Computed values

| compound | case | functional | remark | result |
|---|---|---|---|---|
| OH-terminated amorphous InGaZnO₄ (6.9 OH nm⁻²) | Cl atom (in Cl3Ti; bonded to Ti; one of 2 alike) of the adsorbed product of the step O-H* + TiCl4 → O-TiCl3* + HCl, coverage = 0.86/nm2 | HSE06 ΔSCF on r²SCAN+rVV10 geometries | its lab check passed, but had no case like this; one small patch, and a learned potential made the glass; the surface is metastable, as it has a lower form; the product may have lower forms | core-level Cl 2p3/2 binding energy (from the vacuum level of the adsorbate-free surface, calibrated to one measured line) 203.53 eV |
| clean Mo(110) surface | Cl atom (in Cl3Ta; bonded to Ta, and to Mo of the surface) of reacted TaCl5 (split into Cl3Ta (on Mo) and 2 × Cl (on Mo)), coverage = 0.89/nm2 | r²SCAN ΔSCF on r²SCAN+rVV10 geometries | its lab check passed, but had no case like this; other products may be lower | core-level Cl 2p3/2 binding energy (from the Fermi level, calibrated to one measured line) 199.35 eV |
| clean Ru(0001) surface | Cl atom (bonded to 3 Ru of the surface) of reacted SiMe2Cl2 (split into C2H6ClSi (on Ru) and Cl (on Ru)), coverage = 0.99/nm2 | r²SCAN ΔSCF on r²SCAN+rVV10 geometries | its lab check passed, but had no case like this; other products may be lower | core-level Cl 2p3/2 binding energy (from the Fermi level, calibrated to one measured line) 198.89 eV |
| monoclinic HfO₂(1̄11) hydroxylated to 2.3 bridged and 2.3 terminal OH groups/nm² | Cl atom (bonded to Mo, and to Hf of the surface) of intact adsorbed MoO2Cl2, coverage = 0.76/nm2 | PBEsol ΔSCF on r²SCAN+rVV10 geometries | its lab check passed, but had no case like this | core-level Cl 2p3/2 binding energy (from the vacuum level of the adsorbate-free surface, calibrated to one measured line) 203.75 eV |
| amorphous Al2O3 with 7.2 OH per nm² | Cl atom (bonded to Hf, and to Al of the surface) of intact adsorbed HfCl4, coverage 0.90 per nm² | r²SCAN ΔSCF on r²SCAN+rVV10 geometries | its lab check passed, but had no case like this; one small patch, and a learned potential made the glass; the surface is metastable, as it has a lower form; a bond of the surface opens | core-level Cl 2p3/2 binding energy (from the vacuum level of the adsorbate-free surface, calibrated to one measured line) 203.75 eV |
| α-cristobalite SiO₂(101) with 4.9 Q³ silanols/nm² | Cl atom (in BCl2; bonded to B; one of 2 alike) of the adsorbed product of the step O-H* + BCl3 → O-BCl2* + HCl, coverage = 0.61/nm2 | HSE06 ΔSCF on r²SCAN+rVV10 geometries | its lab check passed, but had no case like this; the product may have lower forms | core-level Cl 2p3/2 binding energy (from the vacuum level of the adsorbate-free surface, calibrated to one measured line) 205.94 eV |
| Si(100)-(2×1), with one NH2 and one H on each dimer, and every NH2 on the same side of the row | Cl atom (bonded to Hf; one of 4 alike) of intact adsorbed HfCl4, coverage 0.85 per nm² | PBEsol ΔSCF on r²SCAN+rVV10 geometries | its lab check passed, but had no case like this | core-level Cl 2p3/2 binding energy (from the vacuum level of the adsorbate-free surface, calibrated to one measured line) 202.73 eV |
| orthorhombic Hf₀.₅Zr₀.₅O₂ sandwiched between W(001) electrodes with 6.0 additional O atoms/nm² | added Cl atom (bonded to 2 W at 2.44 to 2.50 Å and 1 Zr at 2.49 Å; 1.5 Å into the orthorhombic Hf0.5Zr0.5O2 from the electrode's outer plane that the polarization points towards) at Cl on O's site (1.5 Å into the orthorhombic Hf0.5Zr0.5O2 from the electrode's outer plane that the polarization points towards) in a stack | LAK ΔSCF on r²SCAN geometries | atoms' shifts narrowly missed their lab check; one small model of the interface; the stack has a lower, rebuilt form; includes a wider rearrangement of the stack; the oxide's binding energies are probably too high | core-level Cl 2p3/2 binding energy (from the Fermi level, calibrated to one measured line) 199.67 eV |
| Ir(111) surface with a 1/4 ML (2×2) oxygen overlayer in fcc hollow sites | Cl atom (bonded to Ir of the surface) of reacted HCl (split into Cl (on Ir) and H (on Ir)), coverage = 0.98/nm2 | PBEsol ΔSCF on r²SCAN+rVV10 geometries | other products may be lower | core-level Cl 2p3/2 binding energy (from the Fermi level, calibrated to one measured line) 197.01 eV |
| β-Si₃N₄ (0001) with surface densities of 6.0 nm⁻² for NH₂ and 6.0 nm⁻² for NH | Cl atom (bonded to Hf) of intact adsorbed HfCl4, coverage = 0.67/nm2 | r²SCAN ΔSCF on r²SCAN+rVV10 geometries | its lab check passed, but had no case like this | core-level Cl 2p3/2 binding energy (from the vacuum level of the adsorbate-free surface, calibrated to one measured line) 202.94 eV |
| clean Cu(111) surface | Cl atom (in CCl2; bonded to C, and to Cu of the surface; one of 2 alike) of reacted CCl4 (split into CCl2 (on Cu) and 2 × Cl (on Cu)), coverage = 1.14/nm2 | RPBE ΔSCF on r²SCAN+rVV10 geometries | its lab check passed, but had no case like this; other products may be lower | core-level Cl 2p3/2 binding energy (from the Fermi level, calibrated to one measured line) 199.66 eV |
| clean AlN(101̄0) slab | Cl atom (in CH3AlCl; bonded to Al, and to Al of the surface) of reacted AlMe2Cl (split into CH3AlCl (on Al and N) and CH3 (on Al)), coverage = 1.08/nm2 | r²SCAN ΔSCF on r²SCAN+rVV10 geometries | its lab check passed, but had no case like this; other products may be lower | core-level Cl 2p3/2 binding energy (from the vacuum level of the adsorbate-free surface, calibrated to one measured line) 204.74 eV |